{"compound": "dissociation of adsorbed CH3C(CH3)(O)N into adsorbed CH3C(CH3)N and O on Cu(111)", "method": "rev-vdW-DF2", "transition-state C–O bond length for the bond being broken [Å]": 1.86, "modulus of the imaginary harmonic frequency of the transition structure on a rigid slab [1/cm]": 395, "Q_ads^TS (Bader, net) [e]": -1.30, "E_ZPE(TS) − E_ZPE(IS) [eV]": -0.04}
{"compound": "dissociation of adsorbed CH3C(O)CC(CH3)O into adsorbed CH3CCC(CH3)O and O on Mo(110)", "method": "rev-vdW-DF2", "transition-state C–O bond length for the bond being broken [Å]": 1.88, "modulus of the imaginary harmonic frequency of the transition structure on a rigid slab [1/cm]": 370, "Q_ads^TS (Bader, net) [e]": -2.15, "E_ZPE(TS) − E_ZPE(IS) [eV]": -0.06}
{"compound": "the reaction CH3CO* → CH3C* + O* on Rh(111)", "method": "rev-vdW-DF2", "transition-state C–O bond length for the bond being broken [Å]": 1.87, "modulus of the imaginary harmonic frequency of the transition structure on a rigid slab [1/cm]": 524, "Q_ads^TS (Bader, net) [e]": -0.66, "E_ZPE(TS) − E_ZPE(IS) [eV]": -0.07}